Computed values

Calculations on a single adatom of Cl on a one-layer-thick MoTe₂ sheet with transition-state theory on r2SCAN+rVV10 (remark: this method missed its lab check on barriers; only a scale, as the barrier is under 3 kT) yield a Γ_hop per path in the easiest direction at 250 °C of 1.4e+11 s⁻¹ and a Γ_hop per path in the easiest direction at 400 °C of 2.6e+11 s⁻¹. Calculations on one adsorbed F atom on an Ag(100) substrate with transition-state theory on PBEsol with r2SCAN+rVV10's prefactor (remark: the same calculation in r2SCAN+rVV10 missed its lab check on barriers; only a scale, as the barrier is under 3 kT) yield a Γ_hop per path in the easiest direction at 250 °C of 9.6e+10 s⁻¹ and a Γ_hop per path in the easiest direction at 400 °C of 1.8e+11 s⁻¹. With transition-state theory on r2SCAN+rVV10 with rev-vdW-DF2's prefactor, we obtain for an individual H adatom on a bare (100)-oriented cubic TaN substrate with structural distortion (remark: this method missed its lab check on barriers; the slab's magnetism may be an artefact; a soft, vacancy-free slab, unlike the real crystal) a Γ_hop per path in the easiest direction at 25 °C of 41 s⁻¹, a Γ_hop per path in the easiest direction at 100 °C of 8400 s⁻¹, a Γ_hop per path in the easiest direction at 250 °C of 3.6e+06 s⁻¹ and a Γ_hop per path in the easiest direction at 400 °C of 1.1e+08 s⁻¹. With transition-state theory on r2SCAN+rVV10, we obtain for a single adatom of F on a one-layer-thick WS₂ sheet (remark: this method missed its lab check on barriers) a Γ_hop per path in the easiest direction at 25 °C of 38000 s⁻¹, a Γ_hop per path in the easiest direction at 100 °C of 1.6e+06 s⁻¹, a Γ_hop per path in the easiest direction at 250 °C of 1.2e+08 s⁻¹ and a Γ_hop per path in the easiest direction at 400 °C of 1.3e+09 s⁻¹. With transition-state theory on r2SCAN+rVV10 with RPBE's prefactor, we obtain for a lone Ni atom adsorbed on Co(0001) with both in-plane lattice constants expanded by 3% (remark: not checked against measurements; only a scale, as the barrier is under 3 kT) a Γ_hop per path in the easiest direction at 25 °C of 3.1e+11 s⁻¹, a Γ_hop per path in the easiest direction at 100 °C of 4.8e+11 s⁻¹, a Γ_hop per path in the easiest direction at 250 °C of 7.8e+11 s⁻¹ and a Γ_hop per path in the easiest direction at 400 °C of 1e+12 s⁻¹. Calculations on a single Cu adatom on Mo(110) with Au in a quarter of its top layer with transition-state theory on r2SCAN+rVV10 (remark: not checked against measurements; the added element's arrangement is assumed; the prefactor is assumed, and may be tenfold off) yield a Γ_hop per path in the easiest direction at 25 °C of 1400 s⁻¹, a Γ_hop per path in the easiest direction at 100 °C of 150000 s⁻¹, a Γ_hop per path in the easiest direction at 250 °C of 3.4e+07 s⁻¹ and a Γ_hop per path in the easiest direction at 400 °C of 7.4e+08 s⁻¹. Calculations on one adsorbed Na atom on an Rh(100) substrate with transition-state theory on PBEsol with r2SCAN+rVV10's prefactor (remark: the same calculation in r2SCAN+rVV10 missed its lab check on barriers; only a scale, as the barrier is under 3 kT) yield a Γ_hop per path in the easiest direction at 250 °C of 1.5e+11 s⁻¹ and a Γ_hop per path in the easiest direction at 400 °C of 2.7e+11 s⁻¹. Calculations on one adsorbed Y atom on an Pt(100) substrate with transition-state theory on PBEsol with r2SCAN+rVV10's prefactor (remark: the same calculation in r2SCAN+rVV10 missed its lab check on barriers) yield a Γ_hop per path in the easiest direction at 25 °C of 0.0029 s⁻¹, a Γ_hop per path in the easiest direction at 100 °C of 2.9 s⁻¹, a Γ_hop per path in the easiest direction at 250 °C of 7700 s⁻¹ and a Γ_hop per path in the easiest direction at 400 °C of 610000 s⁻¹. With transition-state theory on RPBE with PBEsol's prefactor, we obtain for one adsorbed Fe atom on an Pd(111) substrate (remark: the same calculation in r2SCAN+rVV10 missed its lab check on barriers; the slab's magnetism may be an artefact; only a scale, as the barrier is under 3 kT) a Γ_hop per path in the easiest direction at 250 °C of 1.6e+11 s⁻¹ and a Γ_hop per path in the easiest direction at 400 °C of 3.2e+11 s⁻¹. Calculations on a single Pd adatom on TiN(111), with a full layer of NH in the places of the next N with transition-state theory on RPBE with r2SCAN+rVV10's prefactor (remark: the same calculation in r2SCAN+rVV10 missed its lab check on barriers; an idealized termination) yield a Γ_hop per path in the easiest direction at 25 °C of 2.7e+08 s⁻¹, a Γ_hop per path in the easiest direction at 100 °C of 1.4e+09 s⁻¹, a Γ_hop per path in the easiest direction at 250 °C of 8.4e+09 s⁻¹ and a Γ_hop per path in the easiest direction at 400 °C of 2.3e+10 s⁻¹. With transition-state theory on RPBE with r2SCAN+rVV10's prefactor, we obtain for the W monomer on Cu(100) with a quarter of the first-layer atoms replaced by Ag (remark: not checked against measurements; the adatom is metastable, as it's lower once it enters or rearranges the surface; the added element's arrangement is assumed) a Γ_hop per path in the easiest direction at 25 °C of 130 s⁻¹, a Γ_hop per path in the easiest direction at 100 °C of 16000 s⁻¹, a Γ_hop per path in the easiest direction at 250 °C of 3.8e+06 s⁻¹ and a Γ_hop per path in the easiest direction at 400 °C of 8.1e+07 s⁻¹. With transition-state theory on RPBE with r2SCAN+rVV10's prefactor, we obtain for one adsorbed In atom on an Ta(100) substrate (remark: the same calculation in r2SCAN+rVV10 missed its lab check on barriers) a Γ_hop per path in the easiest direction at 25 °C of 2.7 s⁻¹, a Γ_hop per path in the easiest direction at 100 °C of 710 s⁻¹, a Γ_hop per path in the easiest direction at 250 °C of 420000 s⁻¹ and a Γ_hop per path in the easiest direction at 400 °C of 1.4e+07 s⁻¹. With transition-state theory on RPBE with r2SCAN+rVV10's prefactor, we obtain for one adsorbed Ti atom on an Nb(110) substrate (remark: the same calculation in r2SCAN+rVV10 missed its lab check on barriers; functionals disagree on its spin; only a scale, as the barrier is under 3 kT) a Γ_hop per path in the easiest direction at 400 °C of 1e+11 s⁻¹. Calculations on a single Mn adatom on Au(111) with transition-state theory on r2SCAN+rVV10 (remark: this method missed its lab check on barriers; only a scale, as the barrier is under 3 kT) yield a Γ_hop per path in the easiest direction at 25 °C of 1.7e+11 s⁻¹, a Γ_hop per path in the easiest direction at 100 °C of 2.9e+11 s⁻¹, a Γ_hop per path in the easiest direction at 250 °C of 5.3e+11 s⁻¹ and a Γ_hop per path in the easiest direction at 400 °C of 7.4e+11 s⁻¹. With transition-state theory on RPBE with r2SCAN+rVV10's prefactor, we obtain for a single Cu adatom on Al(111) with Pd in a quarter of its top layer (remark: not checked against measurements; a lower route may have been missed; a lower site may have been missed; the adatom is metastable, as it's lower once it enters or rearranges the surface; the adatom is partly embedded, or the surface buckles under it; probably depends on the cell's size; the added element's arrangement is assumed) a Γ_hop per path in the easiest direction at 25 °C of 470000 s⁻¹, a Γ_hop per path in the easiest direction at 100 °C of 1.2e+07 s⁻¹, a Γ_hop per path in the easiest direction at 250 °C of 4.8e+08 s⁻¹ and a Γ_hop per path in the easiest direction at 400 °C of 3.7e+09 s⁻¹. Calculations on a single Re adatom on Ir(100) with transition-state theory on RPBE with r2SCAN+rVV10's prefactor (remark: the same calculation in r2SCAN+rVV10 missed its lab check on barriers) yield a Γ_hop per path in the easiest direction at 25 °C of 1.8e-13 s⁻¹, a Γ_hop per path in the easiest direction at 100 °C of 2e-08 s⁻¹, a Γ_hop per path in the easiest direction at 250 °C of 0.012 s⁻¹ and a Γ_hop per path in the easiest direction at 400 °C of 19 s⁻¹.